{"formula": "PdGaAl", "sg": "Pnma", "xc": "r2SCAN, for the best-conducting or the mean polarisation", "lowest plasmon energy (best-conducting or mean polarization) [eV]": 16.47}
{"formula": "BaCu2Zn", "sg": "R-3m", "xc": "PBEsol", "net spin moment [Bohr magnetons per atom]": 0.00}
{"formula": "LiAlH4", "sg": "P21/c", "xc": "HSE06", "calculated band-gap energy [eV]": 4.70}
{"formula": "BiBO3", "sg": "R-3c", "xc": "r2SCAN, averaged at 300 K", "avg. m_h* [m_0]": 0.78}